DFT results

barium titanium oxide (BaTiO3) (P4mm, tetragonal), tetragonal perovskite structure, in tension along [110], other stresses relaxed / PBEsol (remark: not checked against measurements; in r2SCAN the structure is unstable, or nearly so, even before it's strained; another distortion may set in much earlier; earlier instabilities weren't tested) / engineering tensile strain at the peak stress 42.5 %
monoclinic HfO2 (P21/c, monoclinic), point defect Au_i, net magnetization 1 μB (q = 0), 0 μB (q = -1) / r2SCAN (remark: one charge is never the lowest (negative U); one vibration describes it poorly; such barriers missed their lab check, and real ones can be far lower) / classical capture barrier from the configuration-coordinate curves (electron capture at charge 0) 0.33 eV / Marcus capture barrier (electron capture at charge 0) 0.06 eV
low-density non-crystalline InGaZnO4 (mass density 5.53 g/cm³), mean spectrum of 8 random O atoms, defect-free, melt-quenched sample 3, broadened by 1 eV, energy scale aligned to the experimental peak of ZnO / r²SCAN with half a core hole (remark: such values missed their lab check; a learned potential made the glass) / onset of the O K-edge absorption (where the cross-section reaches 0.25 Mb) 531.97 eV / centroid of the O K-edge absorption (over 528 to 548 eV) 538.83 eV / peak energy of the O K-edge absorption (1st of 2 peaks) 535.3 eV / peak energy of the O K-edge absorption (2nd of 2 peaks) 538.6 eV
gaseous GaF3(SMe2), name: (dimethyl sulfide)trifluorogallium / ωB97M-V//ωB97X-D3(BJ) (remark: not checked against measurements) / vertical ionization energy 11.07 eV / adiabatic ionization energy (the cation is in loosely held pieces) 9.56 eV / adiabatic electron affinity (the anion is in loosely held pieces) 1.12 eV
reaction Zr(N(CH3)2)4* + H* → Zr(N(CH3)2)3* + HN(CH3)2* on Si-terminated ZrSi2(021) (axes c < a < b) / rev-vdW-DF2 (remark: the saddle is only one stage's, and another may be higher; a much lower path may exist; DFT didn't follow the whole path) / Zr-N distance in the transition state (breaking bond) 2.21 Å / N-H distance in the transition state (forming bond) 1.58 Å / magnitude of the transition state's imaginary frequency (rigid slab) 543 cm-1 / net Bader charge on the adsorbate in the transition state -0.40 e / zero-point correction to the forward barrier -0.09 eV
initially bare α-MoO3(010), after adsorbing 1.5 HF per nm², 1.29 nm² cell / r²SCAN+rVV10 (remark: the slab may be too thin) / number of broken back bonds in the cell 0.0
amorphous SiO2 with 4.1 OH per nm², C atom (in a molecule with no bond to the surface; bonded to 3 H and N; one of 10 alike) of intact adsorbed Ta(NMe2)5, coverage 0.69 per nm² / HSE06 ΔSCF on r²SCAN+rVV10 geometries (remark: not checked against measurements; one small patch, and a learned potential made the glass; the surface is metastable, as it has a lower form; at best metastable, as a reacted form is lower) / core-level C 1s binding-energy shift (relative to C bonded to 3 H and N in gaseous Ta(NMe2)5) -0.05 eV
dissociation of adsorbed CH3CHCH into CH3CCH* and H* on Si-terminated Mo3Si(110) / harmonic transition-state theory on r²SCAN+rVV10//rev-vdW-DF2 (remark: the same calculation in rev-vdW-DF2 missed its lab check on barriers) / log10 of the forward rate constant in s⁻¹ (200 °C) 6.0 / log10 of the forward rate constant in s⁻¹ (300 °C) 7.2 / log10 of the forward rate constant in s⁻¹ (400 °C) 8.1 / log10 of the backward rate constant in s⁻¹ (300 °C, per site at unit coverages) 9.1
CHCHCHCHCCHC* → CHCHCCHC* + C2H2* on Rh(111) / harmonic transition-state theory on RPBE//rev-vdW-DF2 / log10 of the forward rate constant in s⁻¹ (200 °C) 0.6 / log10 of the forward rate constant in s⁻¹ (300 °C) 2.8 / log10 of the forward rate constant in s⁻¹ (400 °C) 4.3 / log10 of the backward rate constant in s⁻¹ (300 °C, per site at unit coverages) 3.8
wurtzite GaN with 4.17% B on the cation sublattice, (0001) epitaxial film, 0% biaxial strain, alloy modeled by one Ga46B2N48 SQS / r2SCAN (remark: not checked against measurements) / lattice constant a 3.158 Å / lattice constant c 5.144 Å
clean Ge(001)-2×1 at an in-plane strain of +1.5%, reaction SiH2Cl2(g) → SiHCl2* + H* (dissociative adsorption) at the two atoms of one dimer (bare Ge and bare Ge), A = 2.64 nm² per surface cell / RPBE//r²SCAN+rVV10 (remark: r2SCAN+rVV10 missed its lab check on barriers) / activation barrier (from the adsorbed state) 0.29 eV / transition-state energy (relative to the separated reactants) 0.68 eV / reverse barrier 1.52 eV / overall barrier (largest rise from any state to a later one) 0.68 eV
the reaction SiH2I2* → SiH2I* + I* on Ni/Si-terminated NiSi(111) precovered with 2.6 Si per nm², 1.16 nm² cell / rev-vdW-DF2 / Si-I distance in the transition state (breaking bond) 2.59 Å / magnitude of the transition state's imaginary frequency (rigid slab) 89 cm-1 / net Bader charge on the adsorbate in the transition state -0.04 e / zero-point correction to the forward barrier -0.01 eV
reaction IrH(PF3)4(g) + 5/2 [Al(N(CH3)2)3]2(g) → IrAl(s) + 4 AlF3(g) + 15 CH3NCH2(g) + 2 H2(g) + 4 PH3(g) / optB88-vdW//rev-vdW-DF2 (remark: this method missed its lab check, putting depositions too far uphill) / electronic reaction energy 17.66 eV / reaction free energy with each gas at 1 bar (200 °C) -2.36 eV / reaction free energy with each gas at 1 bar (300 °C) -5.92 eV / reaction free energy with each gas at 1 bar (400 °C) -9.48 eV
MoO2Br2 adsorbed on Mo(110) with a precoverage of 7.1 NH nm⁻², in-plane cell area 1.12 nm² / rev-vdW-DF2 (remark: the layer rearranges into a higher form than its reference, and a lower one may exist; the layer has a lower arrangement that the search missed; the search may have missed a lower arrangement of the layer) / shortest bond from adsorbate Mo to surface Mo 2.40 Å / shortest bond from adsorbate Br to surface Mo 2.77 Å / shortest bond from adsorbate O to surface Mo 2.08 Å / longest Mo-Br bond length within the adsorbate 2.65 Å / longest Mo-O bond length within the adsorbate 2.15 Å
the reaction Ru(cyclo[CCHCHCHCHCH])(tmm)* → Ru(tmm)* + cyclo[CCHCHCHCHCH]* on Ru(0001), tmm: trimethylenemethane / harmonic transition-state theory on r²SCAN+rVV10//rev-vdW-DF2 (remark: the same calculation in rev-vdW-DF2 missed its lab check on barriers) / log10 of the forward rate constant in s⁻¹ (200 °C) 3.2 / log10 of the forward rate constant in s⁻¹ (300 °C) 4.9 / log10 of the forward rate constant in s⁻¹ (400 °C) 6.1 / log10 of the backward rate constant in s⁻¹ (300 °C, per site at unit coverages) 10.2
gas-phase ion-pair formation e⁻ + SnMe2F2 → SnMe2F⁺ + F⁻ + e⁻ / CCSD(T)//ωB97X-D3(BJ) (remark: not checked against measurements) / thermochemical threshold energy at 0 K 9.02 eV
amorphous In-Ga oxide (In:Ga = 2:1), O atom (bonded to 2 In and 1 Ga at 1.83 to 2.22 Å), defect-free, quenched sample 1 / LAK on r²SCAN geometries (remark: such values missed their lab check; a learned potential made the glass) / quadrupole coupling C_Q of ¹⁷O 4.38 MHz
H-terminated Si(100)-(2×1) (one H per dimer atom), reacted MoO2Cl2 (split into Cl2HMoO (with H from the slab, on Si) and O (on Si)), coverage = 0.85/nm2 / r²SCAN on r²SCAN+rVV10 geometries (remark: other products may be lower) / shift of the vacuum level by the adsorbate (relative to the adsorbate-free surface) 0.27 eV
subsurface interstitial B under the Al/Ni-terminated NiAl(110) surface, 1.4 B atoms/nm², most stable site 2.15 to 4.3 Å deep / rev-vdW-DF2 (remark: a whole plane shifted sideways, so it may depend on the slab's size) / largest displacement of a host atom 0.67 Å / strain energy of the host lattice 1.91 eV
ferroelectric o-phase (Pca21) HfO2 (111) layer between two grounded N-terminated MoN (0001) contacts, t_FE = 6 cation layers, MoN (NiAs type) strained to the FE, abrupt interfaces, single domain, P referenced to Fm-3m fluorite / r²SCAN+rVV10 (remark: not checked against measurements) / mean out-of-plane polar cation-anion offset in the bulk 0.17 Å
the gas-phase dissociative electron attachment e⁻ + HCOCl → CHCl⁻ + O / r²SCAN-D4//ωB97X-D3(BJ) (remark: not checked against measurements) / thermochemical threshold energy at 0 K 6.49 eV
amorphous In-Ga-Zn oxide (In:Ga:Zn = 5:1:6), O atom (neighbours Zn at 1.91 Å (which has 4 O), Zn at 1.92 Å (3 O), In at 2.07 Å (5 O); 2.58 Å from the defect) at interstitial H (charge 0; as H on metal; nearest metals Zn at 1.7 Å, Zn at 1.8 Å, Ga at 2.9 Å, In at 3.0 Å and Zn at 3.1 Å) / r2SCAN (remark: a learned potential made the glass; the structure isn't a minimum in HSE06; this form is never the stable one in HSE06) / net s spin on the atom (in its PAW sphere) 0.002 electrons / net p spin on the atom (in its PAW sphere) 0.090 electrons
am-In2O3, O atom (bonded to 3 In; 2.89 Å from the defect) at interstitial H (charge -1; as H on metal; nearest metals In at 1.8 Å, In at 2.0 Å, In at 2.8 Å, In at 3.2 Å and In at 3.3 Å) / r2SCAN (remark: not checked against measurements; a learned potential made the glass; usually not the lowest form at this charge; without the cell's charged background, about 0.2 eV higher per unit of positive charge; with the core hole its sign may differ) / initial-state O 1s binding-energy shift (relative to its element's mean in the defect-free film) 0.12 eV / initial-state O 1s binding-energy shift (relative to the same atom without the defect) -0.01 eV
V-doped monoclinic ZrO2 (P21/c) with 12.5% of cation sites doped and charge-compensating cation vacancies on 3.12% of cation sites, stress-free, Zr27V4O64 SQS supercell, one configuration / HSE06 on r²SCAN+rVV10 geometries (remark: not checked against measurements) / highest filled level relative to the polar Pca21 phase's (aligned at the anions) -0.05 eV / lowest empty level relative to the polar Pca21 phase's (aligned at the anions) 0.03 eV
an isolated pair of neutral Fe and Xe atoms, lowest electronic state found, classical scattering by the repulsive part of the potential, by centre-of-mass energy / scalar-relativistic r²SCAN (remark: not checked against measurements) / momentum-transfer cross section (at 100 eV) 4.50 Å² / momentum-transfer cross section (at 300 eV) 2.80 Å² / momentum-transfer cross section (at 1000 eV) 1.52 Å² / momentum-transfer cross section (at 3000 eV) 0.799 Å²
elementary step Ta(HI)(NH)(ad) → Ta(NH)(ad) + HI(ad) on ε-TaN(10-11) terminated by N atoms / r²SCAN+rVV10//rev-vdW-DF2 (remark: the same calculation in rev-vdW-DF2 missed its lab check) / activation barrier from the adsorbed reactant 0.76 eV
pyridine adsorbed on bare hexagonal La2O3(0001), not dissociated, surface concentration 0.83E14 cm-2 / ωB97M-V//r²SCAN+rVV10 / adsorption energy (negative if bound) -0.88 eV
Si0.5Ge0.5(100), with OH on each dimer's Si and H on its Ge, on alternate sides of the row, etch step (*Ge)2(*GeH)Si(OH) + HF(g) + H2O(g) → (*Ge)2(*GeH)SiF + H2O(g) + H2O(g) (HF replacing OH, with H2O as the proton's relay), at the Si that starts bonded to O at 1.66, Ge at 2.39, Ge at 2.39 and Ge at 2.46 Å, whose 1.66 Å bond breaks, 1.22 nm² cell / r²SCAN+rVV10 (remark: this method missed its lab check on barriers; one random arrangement of the alloy; the saddle covers only part of the step) / activation barrier (from the adsorbed state) 0.51 eV / transition-state energy (relative to the separated reactants) -0.80 eV / reverse barrier (from the adsorbed products) 0.45 eV / overall barrier (largest rise from any state to a later one, desorption included) 0.94 eV
unsupported (001) nanosheet comprising 2 cationic layers of orthorhombic Pca21-ZrO2, polarization along c, 1 OH⁻ adsorbed on the positive surface and 1 H⁺ on the negative surface per 27 Å² cell / r²SCAN+rVV10 (remark: not checked against measurements; it may have no barrier to the lower form; only metastable) / mean bond length in cation layer 1 (counted from the polarization's positive face) 2.088 Å / mean bond length in cation layer 2 (counted from the polarization's positive face) 2.105 Å
transition state of the gas-phase reaction HfCpCl3 + Si(OH)(OSiH3)3 → Hf(OSi(OSiH3)3)CpCl2 + HCl, singlet path; second reactant: a molecular model of a lone silanol; surface modeled: silica / ωB97X-D3(BJ) / magnitude of the imaginary frequency 294 cm-1 / total Hirshfeld charge on the first reactant's atoms 0.17 e
single Ru adatom on the W(110) surface alloy with 25 at.% Ge in the outermost layer / transition-state theory on r²SCAN+rVV10 (remark: not checked against measurements; the added element's arrangement is assumed) / rate per path of hopping in the easiest direction (25 °C) 0.015 s⁻¹ / rate per path of hopping in the easiest direction (100 °C) 10 s⁻¹ / rate per path of hopping in the easiest direction (250 °C) 18000 s⁻¹ / rate per path of hopping in the easiest direction (400 °C) 1.1e+06 s⁻¹
Al (Fm-3m), interstitial He at the intrinsic stacking fault on (111) / r²SCAN (VASP) (remark: not checked against measurements) / segregation energy (on the lowest site in the fault, negative if bound) -0.295 eV